r2SCAN+rVV10 gives a single Ni adatom on monolayer h-BN under 3% of biaxial tension (remark: this method missed its lab check on barriers; the search for paths was incomplete; a saddle lies slightly off the traced path) an activation energy for adatom hopping along the easiest direction of 0.375 eV.